Ag2CuF4 [Cmce, no. 64] (-0.5% biaxial strain in the (001) plane) was studied in SevenNet-0 (machine-learned potential) (remark: doubtful: it relaxed to a cell whose proportions differ from the given one's by over 8%), where its E_strain equals 0.077 meV atom⁻¹ and its average in-plane stress (tensile positive) equals -0.153 GPa.
Ag3Zn6Ga2BO12 [I222] (+1.5% biaxial strain in the (010) plane) was studied in r2SCAN, where its E_strain equals 1.792 meV atom⁻¹ and its average in-plane stress (tensile positive) equals 1.617 GPa.
Within PET-MAD-S 1.6 (machine-learned potential), NbCr3Al2C2 [P3m1] (-3% biaxial strain in the (0001) plane, other dimensions held) is found to have an E_strain of 27.69 meV atom⁻¹ and an average in-plane stress (tensile positive) of -13.32 GPa.
Within SOGGA, In2Al5As4Sb3 [R3m, no. 160] (+0.75% uniaxial strain along [0001]) is found to have an E_strain of 0.444 meV atom⁻¹ and a uniaxial stress (tension positive) of 0.726 GPa.
TiPdAu6 [C2/m, no. 12] (-1% uniaxial strain along [100]) was studied in EAM (force field), where its E_strain equals 0.371 meV atom⁻¹ and its uniaxial stress (tension positive) equals -0.671 GPa.
RuCoNi2Si8 [R-3m, no. 166] (-3% uniaxial strain along [1-100]) was studied in MACE-MPA-0 (machine-learned potential), where its E_strain equals 3.756 meV atom⁻¹ and its uniaxial stress (tension positive) equals -2.949 GPa.
Within rev-vdW-DF2, Nb3TeI7 [P3m1, no. 156] (-1.6% uniaxial strain along [11-20]) is found to have an E_strain of 2.232 meV atom⁻¹ and a uniaxial stress (tension positive) of -1.359 GPa.
Within MACE-MPA-0 (machine-learned potential), Pd3Au3In2 [Pmmm, no. 47] (-0.5% uniaxial strain along [001]) is found to have an E_strain of 0.083 meV atom⁻¹ and a uniaxial stress (tension positive) of -0.303 GPa.
Ti2Ga [Cmcm, no. 63] (+4.5% shear strain between [001] and [100]) was studied in PET-OMat-S (machine-learned potential), where its E_strain equals 6.673 meV atom⁻¹ and its shear stress τ equals 2.922 GPa.
Within PET-OMat-S (machine-learned potential), Mn2Co21B6 [Fm-3m, no. 225] (-0.75% biaxial strain in the (001) plane) is found to have an E_strain of 1.409 meV atom⁻¹ and an average in-plane stress (tensile positive) of -3.180 GPa.
BiSe2 [C2/m, no. 12] (-1.2% uniaxial strain along [010]) was studied in GFN1-xTB (tight binding), where its E_strain equals 0.594 meV atom⁻¹ and its uniaxial stress (tension positive) equals -0.697 GPa.
Within r2SCAN, Ca2LaInS4 [P2/m, no. 10] (+1.2% biaxial strain in the (001) plane) is found to have an E_strain of 1.651 meV atom⁻¹ and an average in-plane stress (tensile positive) of 0.900 GPa.
Within PET-OMAD-S (machine-learned potential), Li4In2Al2Se3S5 [P1, no. 1] (+1% biaxial strain in the (100) plane) is found to have an E_strain of 1.079 meV atom⁻¹ and an average in-plane stress (tensile positive) of 0.772 GPa.
In4P2BiSb [Pmm2] (-1.5% uniaxial strain along [100], other dimensions held) was studied in PBEsol+D3(BJ), where its E_strain equals 1.922 meV atom⁻¹ and its uniaxial stress (tension positive) equals -1.419 GPa.
Within MACE-MPA-0 (machine-learned potential), Fe3CoPt2Ni2 [Pmmm, no. 47] (+1.5% uniaxial strain along [100]) is found to have an E_strain of 1.386 meV atom⁻¹ and a uniaxial stress (tension positive) of 2.334 GPa.
4H-ZnS (+3.6% shear strain between [0001] and [1-100]) was studied in MACE-MPA-0 (machine-learned potential), where its E_strain equals 2.149 meV atom⁻¹ and its shear stress τ equals 0.947 GPa.
Within Tersoff (force field), C3Si [Pmma, no. 51] (+1.5% biaxial strain in the (001) plane) (remark: doubtful: it relaxed to a cell whose proportions differ from the given one's by over 8%) is found to have an E_strain of 54.35 meV atom⁻¹ and an average in-plane stress (tensile positive) of 43.03 GPa.
Within MACE-MPA-0 (machine-learned potential), VAu4 [C2/m, no. 12] (+3% biaxial strain in the (100) plane, other dimensions held) is found to have an E_strain of 24.47 meV atom⁻¹ and an average in-plane stress (tensile positive) of 6.847 GPa.
SeO2 [Pmc21, no. 26] (+2% biaxial strain in the (010) plane) was studied in CHGNet 0.3.0+D3(BJ) (machine-learned potential) (remark: doubtful: it relaxed to a cell whose proportions differ from the given one's by over 8%), where its E_strain equals 2.293 meV atom⁻¹ and its average in-plane stress (tensile positive) equals 1.046 GPa.
FeSi-type RuSi (+1.6% uniaxial strain along [110]) was studied in r2SCAN, where its E_strain equals 3.071 meV atom⁻¹ and its uniaxial stress (tension positive) equals 4.700 GPa.
E-phase TiNiSi (+2% uniaxial strain along [100]) was studied in CHGNet 0.3.0 (machine-learned potential), where its E_strain equals 0.917 meV atom⁻¹ and its uniaxial stress (tension positive) equals 1.261 GPa.
kesterite-type Cu2ZnSnS4 (+2.4% biaxial strain in the (110) plane, other dimensions held) was studied in r2SCAN, where its E_strain equals 11.74 meV atom⁻¹ and its average in-plane stress (tensile positive) equals 3.878 GPa.
CdZn3SnO6 [R3m] (+4.5% shear strain between [1-100] and [0001]) was studied in PBEsol, where its E_strain equals 2.530 meV atom⁻¹ and its shear stress τ equals 1.429 GPa.
WMo3S4Te4 [P-6m2, no. 187] (+1.5% shear strain between [11-20] and [1-100]) was studied in BEEF-vdW, where its E_strain equals 0.316 meV atom⁻¹ and its shear stress τ equals 0.572 GPa.
Within PET-OMAD-S+D3(BJ) (machine-learned potential), ilmenite-type ZnGeO3 [R-3] (+3% shear strain between [1-100] and [0001]) is found to have an E_strain of 0.838 meV atom⁻¹ and a shear stress τ of 0.970 GPa.
Ca3SiO [Imma, no. 74] (+2% uniaxial strain along [100], other dimensions held) was studied in PBEsol, where its E_strain equals 3.062 meV atom⁻¹ and its uniaxial stress (tension positive) equals 2.533 GPa.
vacancy-ordered double perovskite Cs2TeBr6 (-0.75% uniaxial strain along [001]) was studied in PET-MAD-S 1.6 (machine-learned potential), where its E_strain equals 0.098 meV atom⁻¹ and its uniaxial stress (tension positive) equals -0.102 GPa.
Within SevenNet-0 (machine-learned potential), CdMg7S6Se2 [P3m1, no. 156] (+1% biaxial strain in the (0001) plane) is found to have an E_strain of 1.432 meV atom⁻¹ and an average in-plane stress (tensile positive) of 0.925 GPa.
A 2D sheet of AlSe (+1% biaxial strain in its plane) was studied in MACE-MPA-0 (machine-learned potential), where its E_strain equals 1.503 meV atom⁻¹ and its mean in-plane stress (σ_xx + σ_yy)/2 (negative in compression) equals 0.766 N/m.
Within PET-OMat-S (machine-learned potential), Ni3Cu3Ga2 [Pmmm, no. 47] (-3% biaxial strain in the (010) plane) is found to have an E_strain of 16.72 meV atom⁻¹ and an average in-plane stress (tensile positive) of -8.055 GPa.
Within PET-OMat-S (machine-learned potential), KPH [P1, no. 1] (-3% uniaxial strain along [100]) (remark: doubtful: this method may have relaxed the cell to another structure than the given one) is found to have an E_strain of 1.127 meV atom⁻¹ and a uniaxial stress (tension positive) of -0.399 GPa.
EuCo4P3 [P4/mmm, no. 123] (-2% biaxial strain in the (001) plane) was studied in SevenNet-l3i5 (machine-learned potential), where its E_strain equals 7.295 meV atom⁻¹ and its average in-plane stress (tensile positive) equals -4.220 GPa.